Task: estimate the PET-OMat-S (machine-learned potential) result for the Mo-Mn-Fe-Zn compound MoMnFeZn in F-43m, No. 216 (with the lattice vectors of MoMnFeAl).
Answer: incompressibility 207 GPa

Task: estimate the rVV10 result for AgCuTeO4 in I-4, No. 82.
Answer: incompressibility 46 GPa

Task: estimate the r2SCAN meta-GGA result for tungsten molybdenum chromium carbide (WMoCr2C2) in Pm, No. 6.
Answer: incompressibility 308 GPa

Q: What does SevenNet-l3i5 (machine-learned potential) give for zirconium rhenium aluminum silicide (Zr3ReAl3Si2) in P-62m, No. 189?
A: The incompressibility is 136 GPa.

Task: estimate the MACE-MPA-0 (machine-learned potential) result for palladium boride (PdB) in I41/amd, No. 141 (remark: doubtful: the cell is unstable against strain in DFT).
Answer: incompressibility 212 GPa

Task: estimate the DFT (PBEsol) result for the Sc-Sn compound Sc3Sn in Pm-3m, No. 221.
Answer: incompressibility 70 GPa

Task: estimate the PET-OMat-S (machine-learned potential) result for cadmium mercury zinc selenide (Cd3HgZn4Se8) in R3m, No. 160.
Answer: incompressibility 48 GPa

Q: What does r2SCAN meta-GGA give for Ga2Al4AsSb5 in Pmm2?
A: The incompressibility is 58 GPa.

Q: What does PET-OMat-S (machine-learned potential) give for CaIr2In7 in I4/mmm?
A: The incompressibility is 65 GPa.

Task: estimate the PET-MAD-S 1.6 (machine-learned potential) result for HfTa2AlC4 in P1 (P1 order with 58% unlike pairs).
Answer: incompressibility 252 GPa

Task: estimate the PET-MAD-S 1.6 (machine-learned potential) result for BaRa2Ga3Si3H3 in R3, No. 146.
Answer: incompressibility 44 GPa

Task: estimate the rVV10 result for ZrTi3S8 in R-3m.
Answer: incompressibility 39 GPa

Task: estimate the DFT (PBEsol) result for niobium nickel oxide (Nb3NiO8) in Cm, No. 8.
Answer: incompressibility 154 GPa

Task: estimate the DFT (PBEsol) result for CsSbN2 in Fd-3m, No. 227.
Answer: incompressibility 85 GPa

Task: estimate the DFT (PBEsol) result for Al2PSb in P3m1, No. 156 (with the lattice vectors of Ga2PSb).
Answer: incompressibility 70 GPa

Task: estimate the rVV10 result for the Mn-In-Al compound Mn5In2Al in I4/mmm, No. 139.
Answer: incompressibility 122 GPa

Q: What does PET-OMat-S (machine-learned potential) give for Sr2SbI in R-3m, No. 166?
A: The incompressibility is 21 GPa.

Task: estimate the PET-MAD-S 1.6 (machine-learned potential) result for the Ti-Ta-Ir compound Ti2TaIr in P42/mmc, No. 131.
Answer: incompressibility 170 GPa

Task: estimate the PET-OMat-S (machine-learned potential) result for MnGaSbS in R3m, No. 160 (remark: not the ground state).
Answer: incompressibility 47 GPa

Q: What does DFT (PBEsol) give for gallium aluminum arsenide (GaAl4As5) in I-4m2, No. 119?
A: The incompressibility is 72 GPa.

Q: What does MACE-MPA-0 (machine-learned potential) give for iron iridium silicide (Fe2Ir5Si) in Pbam, No. 55 (remark: not the ground state)?
A: The incompressibility is 282 GPa.

Task: estimate the MACE-MPA-0 (machine-learned potential) result for MgCu3S2Se2 in R3m, No. 160.
Answer: incompressibility 61 GPa

Task: estimate the DFT (PBEsol) result for CsRbMg2SbP in P-3m1, No. 164.
Answer: incompressibility 24 GPa

Task: estimate the r2SCAN meta-GGA result for Pb6SnO8 in Fm-3m.
Answer: incompressibility 96 GPa